monoclinic hafnium oxide, nearest-neighbor La_Hf–Nb_Hf pair, charge -1, spin 1/2, about C1 symmetry, nucleus: O with 3 Hf at 2.07 to 2.32 Å, 1 Nb at 2.27 Å and 1 O at 2.37 Å, 2.27 Å from the atom with the most spin
functional: HSE06 hybrid DFT
remark: the sign means little, as η is near 1
¹⁷O NQCC: 1.33 MHz
nuclear quadrupole coupling asymmetry η: 0.90

α-alumina, nearest-neighbor C_O–La_Al pair, charge -1, spin 1/2, about C1 symmetry, nucleus: O with 4 Al at 1.84 to 2.04 Å, 2.68 Å from the atom with the most spin
functional: DD-PBE0 on HSE06 geometries
¹⁷O isotropic hyperfine coupling constant: -23.1 MHz
A_dip(¹⁷O) (A∥ = A_iso + 2A_dip): -5.75 MHz
¹⁷O NQCC: 2.84 MHz
Voronoi atomic spin population ρ: 0.037 electrons